Computed values

Compound; Space group; Case; Theory; Result
Pd3Au; Cmmm, No. 65; at 1.5 gigapascals; r²SCAN; "unit-cell parameter a 5.582 Å; b 7.934 Å; c-axis lattice parameter 2.789 Å; density 13.88 g cm⁻³; mean NN distance 2.789 Å; minimum first-shell coordination distance d_min of Au 2.789 Å"
ZnRu3Ta8; P4/mmm, No. 123; -; r²SCAN; "unit-cell parameter a 3.210 Å; c-axis lattice parameter 19.21 Å; density 15.24 g cm⁻³; mean NN distance 2.754 Å; minimum first-shell coordination distance d_min of Ta 2.727 Å; maximum distance from Ta to its first-shell neighbors 3.270 Å"